RbMgPuTe3 [P21/m] was studied in r²SCAN+rVV10, where its total magnetic moment per atom equals 0.00 μ_B/atom. trigonal RbAgSeCl6 [#149] was studied in r²SCAN+rVV10 shifted to the HSE06 gap, where its refractive index perpendicular to the c axis at 589 nm equals 2.12 and its refractive index along the c axis at 589 nm equals 2.02. monoclinic K2PuZrS4 [#10] was studied in r2SCAN meta-GGA, where its 3p orbital population per S atom (occupied states) equals 4.8 and its EF-referenced center of mass of the occupied S 3p partial DOS equals -4.07 eV. rhombohedral Y4CuAg2Zn [#166] was studied in r2SCAN meta-GGA (remark: metallic, and in good metals electrons carry most of the heat), where its K/G equals 2.16, its compressional wave velocity equals 4.25 km s⁻¹, its sound velocity vT (shear mode) equals 2.28 km s⁻¹, its vm equals 2.54 km s⁻¹, its θD equals 267 K and its glass limit of κ_lat equals 0.61 W/m·K. Within r2SCAN meta-GGA, orthorhombic Ti3SiC [#63] is found to have an unscreened Drude plasma energy of 3.86 eV, an unscreened plasma energy (minimum over polarisation directions) of 2.60 eV, a lowest-energy plasmon of 19.99 eV, a percentage of solar radiation absorbed by an opaque slab of 48 %, a fraction of daylight transmitted by a 10-nm-thick film of 27 % and a spectral width of the indefinite-permittivity range of 0.00 eV. Within r2SCAN meta-GGA, Mo2N3 [Cm] is found to have a modulus of rigidity of 171 GPa, an E of 421 GPa, a lateral contraction ratio ν of 0.23, a theoretical density of 7.19 g/cm^3, an inverse volume compressibility of 258 GPa and a Ranganathan–Ostoja-Starzewski anisotropy index of 0.08. orthorhombic SbO2 [#52] was studied in r2SCAN meta-GGA, where its Sb–O nearest-neighbor distance equals 1.95 Å. Within r²SCAN+U, cubic WP2O7 [#205] is found to have a theoretical density of 4.17 g/cm^3. hexagonal YPdSn [#189] was studied in r2SCAN meta-GGA, where its interband ε2 averaged over 800–2500 nm equals 21. Within r2SCAN meta-GGA, trigonal BaYIO6 [#149] is found to have a mean atomic volume of 16.9 Å³ per atom. Within r²SCAN+rVV10, Fe-57 Mossbauer data on triclinic C17H16Cl2FePdS2 [#2] is found to have a chemical isomer shift of Fe relative to metallic α-iron of 0.39 mm/s, a quadrupole splitting ΔEQ of Fe of 1.94 mm/s, an electric field gradient (EFG) Vzz at iron nuclei of 11.6 ×10²¹ V/m² and an asymmetry parameter of the electric field gradient at Fe of 0.16. Within r2SCAN meta-GGA, orthorhombic Ca6PdAu5 [#65] is found to have a density of states at the Fermi energy of 0.62 per eV per atom. Within r²SCAN+U, CrTaO4 [Pbcn] is found to have a distance to the convex hull of 83 meV/atom, a theoretical density of 7.62 g/cm^3 and a formation energy with SOC of -2.789 eV/atom. tetragonal Nb2PtSn [#123] was studied in r2SCAN meta-GGA, where its spectral width of the indefinite-permittivity range equals 0.00 eV and its interband ε2 averaged over 800–2500 nm equals 46. Within HSE06 hybrid DFT, monoclinic Rb3CoF6 [#12] is found to have a theoretical bandgap energy of 4.19 eV. Within r2SCAN meta-GGA, tetragonal Pd5AuP [#123] is found to have a mean atomic volume of 15.4 Å³ per atom.